At the rev-vdW-DF2 level, SnGeSb4Te8 (space group P2/m) (+1.5% uniaxial strain along [100]) shows a mean atomic volume of 32.1 Å³ per atom. According to GGA-PBE, Pb2HfZrO6 (space group I4/m, tetragonal) has a density of 9.065 g/cm³, an average distance from each atom to its closest neighbor of 2.209 Å, a lattice constant a of 5.834 Å, a cell length c of 8.398 Å and a mean Zr-site bond distance (CN = 6) of 2.112 Å. At the GGA-PBEsol level, MgZnO2 (space group R3m, rhombohedral) (remark: without LO-TO splitting) shows a highest Γ-point phonon frequency of 542 1/cm. According to GGA-PBE, SnGeSi4 (space group P3m1, trigonal) has a calculated energy gap of 0.19 eV. At the r²SCAN level, CeS (space group Fm-3m, cubic) (cell parameters taken from LaS) shows a magnetic moment of 0.59 Bohr magnetons per atom. According to MEAM (force field), w-AlN (-1% [11-20] uniaxial strain) has a lowest ω_opt(Γ) (< 0 if imaginary) of 190.3 1/cm. According to GGA-PBEsol, sphalerite (ZnS) (biaxially strained by -3.6% in the (001) plane, cell otherwise fixed) has a ΔE vs. the undeformed cell of 30.38 meV per atom and a mean in-plane normal stress in the tension-positive convention of -7.297 GPa. According to GGA-PBE, ScAl5N6 (space group R3, rhombohedral) has a conduction-band effective mass of 0.31 m_0. According to GGA-PBE, Pb2AlNbO6 (space group P4/mmm, tetragonal) has a direction-averaged hole mass m_h (harmonic mean) of 0.486 m_0. At the GGA-PBEsol level, MnW2Si (space group Fm-3m, cubic) (remark: not the ground state) shows a magnetic moment of 0.38 Bohr magnetons per atom. According to rev-vdW-DF2, PdPtSe2 (space group R3m, rhombohedral) (cell parameters taken from PdPtTe2) has an average distance from each atom to its closest neighbor of 2.536 Å and a mean Se-site bond distance (CN = 3) of 2.536 Å. According to LDA (VWN), Ni3Cu3Sn2 (space group Pm, monoclinic) (under 9 GPa pressure) has a N(E) within ~0.2 eV of E_F of 0.482 states/eV per atom. At the r²SCAN level, NbMo2 (space group P-3m1) (+1.2% biaxial strain in the (0001) plane) shows a lattice constant a of 4.557 Å, a cell length c of 2.754 Å, a density of 9.546 g/cm³, an average distance from each atom to its closest neighbor of 2.754 Å, a d_min(Mo–first shell) of 2.754 Å and a largest Mo–ligand distance in the first coordination shell of 2.793 Å. According to GGA-PBEsol, MgZn2O3 (space group Cc, monoclinic) has a d_min(Zn–first shell) of 1.971 Å and a largest Zn–ligand distance in the first coordination shell of 1.993 Å. According to revTPSS, Ta2NbN3 (space group P-6, hexagonal) (under biaxial strain of -1% in the (10-10) plane) (remark: doubtful: the average over energy may be far from the value at the Fermi level itself, and can even change the other way) has a N(E) within ~0.2 eV of E_F of 0.100 states/eV per atom. According to SevenNet-l3i5 (machine-learned potential), CrF3 (space group R-3c, rhombohedral) has a mean atomic volume of 12.7 Å³ per atom.